Simulation summary

In9Au2Ba3 (space group No. 71) was studied in DFT-r2SCAN, where its real part of the dielectric function at 633 nm equals -6.4 and its Im(ε) at 633 nm equals 25.
Within DFT-r2SCAN, SnIn5Mg4 (space group No. 123) is found to have a real part of the dielectric function at 633 nm of -39 and an Im(ε) at 633 nm of 16.
Within DFT-r2SCAN, Ni7MgSb2 (space group No. 139) is found to have a real part of the dielectric function at 633 nm of -12 and an Im(ε) at 633 nm of 18.
NiHf3Si3 (space group No. 12) was studied in DFT-r2SCAN, where its real part of the dielectric function at 633 nm equals 4.0 and its Im(ε) at 633 nm equals 20.
Within DFT-r2SCAN, BiAg4Mg (space group No. 216) is found to have a real part of the dielectric function at 633 nm of -8.8 and an Im(ε) at 633 nm of 27.
Within DFT-r2SCAN, HfNi2Pt (space group P4/mmm) is found to have a real part of the dielectric function at 633 nm of 17 and an Im(ε) at 633 nm of 38.
Within DFT-r2SCAN, Ni3La7 (space group No. 186) is found to have a real part of the dielectric function at 633 nm of -9.1 and an Im(ε) at 633 nm of 21.
Ga2Ir4La3 (space group No. 12) was studied in DFT-r2SCAN, where its real part of the dielectric function at 633 nm equals -0.80 and its Im(ε) at 633 nm equals 20.
Within DFT-r2SCAN, In3Ir2Zr3 (space group No. 189) is found to have a real part of the dielectric function at 633 nm of 1.7 and an Im(ε) at 633 nm of 27.
ZnPd4MgSc2 (space group No. 166) was studied in DFT-r2SCAN, where its real part of the dielectric function at 633 nm equals -2.6 and its Im(ε) at 633 nm equals 7.8.
Pt4Rh5 (space group No. 139) was studied in DFT-r2SCAN, where its real part of the dielectric function at 633 nm equals -30 and its Im(ε) at 633 nm equals 29.
Within DFT-r2SCAN, In4Ba (space group No. 139) is found to have a real part of the dielectric function at 633 nm of -0.75 and an Im(ε) at 633 nm of 26.
SnTi2 (space group No. 139) was studied in DFT-r2SCAN, where its real part of the dielectric function at 633 nm equals 1.6 and its Im(ε) at 633 nm equals 22.
AgFeCa2N (space group No. 123) was studied in DFT-r2SCAN, where its real part of the dielectric function at 633 nm equals 8.4 and its Im(ε) at 633 nm equals 15.
Within DFT-r2SCAN, In2RhMgBa (space group No. 123) is found to have a real part of the dielectric function at 633 nm of 8.9 and an Im(ε) at 633 nm of 17.
Hg2(H2S)(SH) (space group P1) was studied in r2SCAN+rVV10, where its real part of the dielectric function at 633 nm equals 5.6 and its Im(ε) at 633 nm equals 1.2.
SnIn3Ba (space group No. 63) was studied in DFT-r2SCAN, where its real part of the dielectric function at 633 nm equals -0.28 and its Im(ε) at 633 nm equals 27.
La4Ir2Ag5 (space group P2/m) was studied in DFT-r2SCAN, where its real part of the dielectric function at 633 nm equals -3.9 and its Im(ε) at 633 nm equals 17.
Within DFT-r2SCAN, SnPt2Rh8 (space group No. 12) is found to have a real part of the dielectric function at 633 nm of -28 and an Im(ε) at 633 nm of 29.
HgIBr3 (space group No. 12) was studied in r2SCAN+rVV10, where its real part of the dielectric function at 633 nm equals 3.4 and its Im(ε) at 633 nm equals 0.80.
Within DFT-r2SCAN, Ir3TaMg2 (space group No. 65) is found to have a real part of the dielectric function at 633 nm of 4.8 and an Im(ε) at 633 nm of 20.
Within DFT-r2SCAN, InAuNd (space group No. 189) is found to have a real part of the dielectric function at 633 nm of 2.3 and an Im(ε) at 633 nm of 24.
AuMnY2C (space group No. 123) was studied in DFT-r2SCAN, where its real part of the dielectric function at 633 nm equals 4.2 and its Im(ε) at 633 nm equals 13.
Pt4Pd3Mg2 (space group No. 12) was studied in DFT-r2SCAN, where its real part of the dielectric function at 633 nm equals -11 and its Im(ε) at 633 nm equals 28.
Within DFT-r2SCAN, In2Zr9Hf (space group No. 123) is found to have a real part of the dielectric function at 633 nm of -5.5 and an Im(ε) at 633 nm of 22.
ScGaAl (space group Pnma) was studied in DFT-r2SCAN, where its real part of the dielectric function at 633 nm equals 1.2 and its Im(ε) at 633 nm equals 22.
Within DFT-r2SCAN, Ga2Ra (space group No. 191) is found to have a real part of the dielectric function at 633 nm of 4.7 and an Im(ε) at 633 nm of 8.2.
Within DFT-r2SCAN, PtTaGe (space group No. 62) is found to have a real part of the dielectric function at 633 nm of 5.9 and an Im(ε) at 633 nm of 18.
Within DFT-r2SCAN, PrMnGe (space group P4/nmm) is found to have a real part of the dielectric function at 633 nm of 6.6 and an Im(ε) at 633 nm of 22.
Zr4BN (space group No. 74) was studied in DFT-r2SCAN, where its real part of the dielectric function at 633 nm equals -4.0 and its Im(ε) at 633 nm equals 16.
Within DFT-r2SCAN, InCdMg6 (space group No. 187) is found to have a real part of the dielectric function at 633 nm of -32 and an Im(ε) at 633 nm of 20.
Within DFT-r2SCAN, SnPbSr2Li4 (space group No. 25) is found to have a real part of the dielectric function at 633 nm of 9.7 and an Im(ε) at 633 nm of 31.